DFT results

interstitial O at the interfaces of SiO2 with both polar surfaces of 4H-SiC, 0.3 Å into the 4H-SiC from interface 1, the Si face, (0001), of 4H-SiC against SiO2, bonded to 1 C + 1 Si at charge 0, bonded to 2 Si at charge -2 / r²SCAN (remark: one site in one model; a metastable level in HSE06; its rebonding leaves an atom further out short of a bond; the defect moves or rebonds away from this site; its depth differs with its charge; the same calculation in HSE06 missed its lab check) / -1/-2 CTL referenced to the 4H-SiC VBM 1.07 eV